Calculated properties

At the hybrid DFT (HSE06) level, TlSe-type InKS2 (space group I4/mcm) shows a magnetic moment per atom of 0.00 Bohr magnetons per atom.

At the DFT (r2SCAN) level, OsV5Si2 (space group P-4m2) shows a ΔE_f of -0.62 eV/atom.

At the r2SCAN+U level, NiO(OH) (nickel(III) oxyhydroxide) (space group Cm) shows a transport spin polarization for the optimal current direction of 0.0 %, a maximum altermagnetic splitting ΔE_max of 0.00 eV and an average altermagnetic (AM) splitting of opposite-spin bands of 0.000 eV.

According to r2SCAN+rVV10, NiSrF6 (space group R-3m) has a mass density of 4.57 g/cm³, a decomposition energy ΔE_d (compound minus competing phases) of -138 meV/atom and a crystal binding energy relative to isolated atoms of 4.31 eV/atom.